crystal	method	remark	log10 of the desorption rate constant in s⁻¹ (200 °C)	log10 of the desorption rate constant in s⁻¹ (300 °C)	log10 of the desorption rate constant in s⁻¹ (400 °C)
SiCl2(CH3)2 adsorbate on Cu(111)	detailed balance with unit sticking on r2SCAN+rVV10//rev-vdW-DF2	the same calculation in rev-vdW-DF2 missed its lab check on binding energies	10.6	11.5	12.0
Al(CH3)F2 on the Al-terminated (100) surface of RuAl	detailed balance with unit sticking on rev-vdW-DF2	this method missed its lab check on binding energies	-7.1	-2.8	0.3